Relaxed structures from a DFT study of Co on Ga's site in GaN (P63mc)

They can include metastable forms, forms that only their symmetry keeps from distorting, and reference structures, such as a clean host or a free molecule. Many lattices were held, and may come from another functional. Learned potentials proposed many of the starting structures, and made any amorphous part.

A supercell with the defect (1 Co, 77 Ga and 78 N atoms, charge +1, net moment 3 μB), relaxed in HSE06:
156
Lattice="11.1438 -2.7574 5.1846 -1.592 -8.2721 10.3692 6.3679 -5.5148 -10.3692" pbc="T T T"
N 7.959 -6.434 -8.415
Ga 6.366 -7.355 -7.778
N 6.365 -7.354 -5.821
N 9.551 -7.353 -5.822
N 12.737 -7.352 -5.823
N 4.776 -4.592 -5.825
Ga 6.363 -9.191 -5.188
Ga 9.55 -9.189 -5.185
Ga 4.775 -6.428 -5.188
Ga 7.959 -6.433 -5.185
Ga 11.144 -6.433 -5.184
N 6.36 -9.193 -3.219
N 9.542 -9.194 -3.23
N 12.73 -9.192 -3.231
N 15.918 -9.191 -3.231
N 4.773 -6.43 -3.233
N 7.954 -6.437 -3.231
N 11.139 -6.437 -3.231
N 3.182 -3.675 -3.232
N 6.367 -3.676 -3.231
Co 4.778 -10.116 -2.594
Ga 7.956 -10.122 -2.587
Ga 11.139 -10.114 -2.593
Ga 14.324 -10.111 -2.596
Ga 9.546 -7.356 -2.591
Ga 12.732 -7.354 -2.592
Ga 15.92 -7.353 -2.594
Ga 6.358 -7.347 -2.588
Ga 4.773 -4.591 -2.592
Ga 7.956 -4.596 -2.592
N 6.37 -12.869 -0.64
N 4.78 -10.106 -0.649
N 7.96 -10.112 -0.637
N 11.142 -10.111 -0.639
N 14.328 -10.108 -0.641
N 9.55 -7.354 -0.638
N 12.735 -7.353 -0.639
N 3.184 -7.35 -0.641
N 6.367 -7.349 -0.638
N 4.776 -4.593 -0.638
N 7.96 -4.594 -0.638
N 11.143 -4.596 -0.639
N 3.185 -1.837 -0.638
Ga 4.782 -11.947 -0.004
Ga 7.963 -11.949 0.003
Ga 11.148 -11.947 0
Ga 14.333 -11.945 -0.009
Ga 3.187 -9.183 -0.003
Ga 6.376 -9.183 0.001
Ga 9.554 -9.189 0.001
Ga 12.736 -9.19 -0.002
Ga 4.776 -6.429 0.002
Ga 7.962 -6.43 0.001
Ga 11.144 -6.433 -0.001
Ga 14.328 -6.431 -0.002
Ga 3.184 -3.675 0.001
Ga 6.369 -3.674 0.001
Ga 1.592 -0.921 0
N 14.335 -11.961 1.948
N 9.553 -14.707 1.954
N 7.965 -11.95 1.955
N 11.152 -11.951 1.954
N 4.778 -11.948 1.95
N 3.185 -9.191 1.951
N 6.37 -9.191 1.952
N 9.553 -9.194 1.954
N 12.738 -9.196 1.952
N 1.592 -6.434 1.954
N 4.776 -6.433 1.955
N 7.96 -6.434 1.954
N 11.144 -6.436 1.953
N 3.183 -3.677 1.955
N 6.368 -3.677 1.954
N 9.553 -3.676 1.954
Ga 6.369 -12.87 2.592
Ga 9.556 -12.872 2.594
Ga 12.738 -12.877 2.598
Ga 4.776 -10.111 2.591
Ga 7.961 -10.113 2.593
Ga 11.146 -10.113 2.593
Ga 14.331 -10.112 2.593
Ga 3.184 -7.354 2.593
Ga 6.367 -7.353 2.593
Ga 9.552 -7.355 2.592
Ga 12.736 -7.355 2.591
Ga 1.59 -4.597 2.592
Ga 4.774 -4.596 2.593
Ga 7.958 -4.597 2.592
Ga 11.143 -4.599 2.592
Ga 3.183 -1.839 2.593
Ga 6.366 -1.842 2.593
N 14.33 -15.625 4.548
N 6.368 -12.868 4.546
N 9.554 -12.868 4.546
N 12.74 -12.867 4.548
N 1.592 -10.109 4.545
N 4.776 -10.109 4.545
N 7.959 -10.111 4.545
N 11.145 -10.111 4.545
N 3.184 -7.352 4.546
N 6.367 -7.353 4.545
N 9.551 -7.353 4.545
N 12.736 -7.353 4.545
N 1.588 -4.595 4.549
N 4.773 -4.594 4.548
N 7.959 -4.594 4.546
N 11.144 -4.596 4.545
Ga 12.738 -14.705 5.188
Ga 4.777 -11.946 5.184
Ga 7.961 -11.948 5.183
Ga 11.146 -11.947 5.185
Ga 3.184 -9.19 5.184
Ga 6.369 -9.19 5.184
Ga 9.552 -9.191 5.182
Ga 12.735 -9.188 5.185
Ga 1.592 -6.435 5.182
Ga 4.776 -6.433 5.184
Ga 7.96 -6.433 5.181
Ga 11.145 -6.433 5.182
Ga 6.367 -3.674 5.184
Ga 9.553 -3.677 5.185
N 12.734 -14.707 7.139
N 7.958 -11.952 7.137
N 11.143 -11.951 7.137
N 3.183 -9.193 7.138
N 6.367 -9.192 7.138
N 9.551 -9.194 7.136
N 1.589 -6.438 7.137
N 4.773 -6.435 7.139
N 7.958 -6.433 7.136
N 11.144 -6.434 7.136
Ga 9.55 -12.871 7.776
Ga 12.735 -12.869 7.776
Ga 1.59 -10.11 7.777
Ga 4.775 -10.111 7.777
Ga 7.958 -10.113 7.774
Ga 11.143 -10.113 7.773
Ga -0.001 -7.355 7.779
Ga 3.184 -7.358 7.777
Ga 6.367 -7.355 7.774
Ga 9.551 -7.355 7.766
N 4.778 -10.109 9.731
N 7.96 -10.11 9.729
N 11.144 -10.111 9.728
N 3.186 -7.353 9.731
N 6.37 -7.352 9.73
N 9.552 -7.353 9.721
Ga 7.962 -11.947 10.369
Ga 11.143 -11.948 10.367
Ga 3.186 -9.191 10.369
Ga 6.37 -9.19 10.369
Ga 9.554 -9.189 10.359
N 11.141 -11.947 12.322
N 6.369 -9.194 12.323
N 9.543 -9.184 12.313
Ga 7.955 -10.114 12.966
